Calculated properties

Formula & Symmetry & System & Method & Mean electron mass [electron masses] \\
\hline
Mg2Zn3O5 & Imm2, orthorhombic & -4.5% uniaxial strain along [100], other dimensions held & PBEsol & 0.25 \\
tetrachlorostannane & P2/c, monoclinic & +1.6% biaxial strain in the (001) plane & PBE+D3(BJ) & 0.80 \\
ScAlN2 & P4/mmm & +3% biaxial strain in the (100) plane & PBE & 0.25 \\
Ge3N4 & P31c & - & LDA & 0.27 \\